| Formula | Space group | Functional | Remark | Bulk over shear modulus | Longitudinal sound speed [km/s] | Transverse sound speed [km/s] | Mean sound speed [km/s] | Debye temperature [K] | Minimum lattice thermal conductivity [W/(m K)] | measured |
|---|---|---|---|---|---|---|---|---|---|---|
| Er6MnBi2 | P-62m, No. 189 | r2SCAN+rVV10 | metallic, and in good metals electrons carry most of the heat | 1.69 | 3.30 | 1.90 | 2.11 | 209 | 0.44 | - |
| CdCl2-type nickel iodide | - | r2SCAN+U+rVV10 | - | 1.60 | 2.76 | 1.61 | 1.79 | 171 | 0.35 | - |
| CrPd5Te | P4/mmm | r2SCAN | metallic, and in good metals electrons carry most of the heat | 3.05 | 4.52 | 2.16 | 2.43 | 282 | 0.75 | - |
| ilmenite-type zinc metastannate | R-3, No. 148 | r2SCAN | - | 3.55 | 5.88 | 2.66 | 3.00 | 397 | 1.2 | - |
| MgCrBO4 | Pnma, No. 62 | r2SCAN+U | - | 1.58 | 9.05 | 5.30 | 5.88 | 838 | 2.5 | - |
| low-temperature magnesium nickel hydride | - | r2SCAN | - | 1.42 | 6.35 | 3.83 | 4.23 | 594 | 1.7 | Debye temperature 520 K (Ni-site Debye temperature only, from gamma-ray scattering, nuclear resonant photon scattering) |
| Ce4B2N5 | C2/m, No. 12 | r2SCAN | metallic, and in good metals electrons carry most of the heat | 1.53 | 6.02 | 3.56 | 3.94 | 490 | 1.3 | - |
| SrMoSbO6 | P-31c | r2SCAN+U | - | 2.39 | 5.44 | 2.82 | 3.16 | 386 | 1.0 | - |